Computed values

| crystal | symmetry | functional | remark | energy of formation [eV per atom] |
|---|---|---|---|---|
| Cu2ZnGeS2Se2 | Fmm2 | MS2 | doubtful: it includes the strain energy of another functional's geometry | -0.35 |
| GeSb4S7 | P-3m1 | HSE06 hybrid DFT | doubtful: it includes the strain energy of another functional's geometry | -0.14 |
| W5Cu | P4/mmm | BEEF-vdW | - | 0.22 |
| Pb2Ca2Sb2Se | I4/mmm | HSE06 hybrid DFT | - | -0.60 |
| AgInSn | F-43m | DFT-LDA | - | -0.04 |
| Fe3Pt12Al | P4/mmm | r2SCAN meta-GGA | not the ground state | -0.40 |
| TlUF6 | R-3 | SevenNet-l3i5 (machine-learned potential) | - | -3.22 |
| V5W3Pd4 | Imm2 | PET-OMat-S (machine-learned potential) | - | -0.11 |